Computed values

1. monoclinic Si2P2Se [Cc]: r²SCAN atomic volume 21.0 Å³/atom
2. tetragonal BeCo5Mg2B2 [P4/mbm]: r²SCAN mass density 6.24 g cm⁻³, cohesive energy per atom 4.44 eV atom⁻¹, DOS at the Fermi level 0.411 per eV per atom